Simulation summary

When the reaction O-[C3H9Si]* + HfCp2Cl2 → O-Hf(C5H5)2Cl* + [C3H9Si]Cl (HfCp2Cl2 = dichlorobis(cyclopentadienyl)hafnium) at a full inhibitor layer of (dimethylamino)trimethylsilane (bound by SiMe3(NMe2) + H* → SiC3H9* + C2H7N; 2.8 per nm²), less one molecule per cell, on a-SiO$_{2}$ (4.1 OH/nm²) (surface cell area 1.45 nm²) is calculated with r²SCAN+rVV10 (remark: one patch of a glass that a learned potential made; the slab has a lower form), the q$_{Bader}$ of the reacting O atom at the transition state is -1.57 e, the q$_{Bader}$ of the reacting Si atom at the transition state is 2.85 e, the q$_{Bader}$ of the reacting Hf atom at the transition state is 2.28 e and the q$_{Bader}$ of the reacting Cl atom at the transition state is -0.69 e.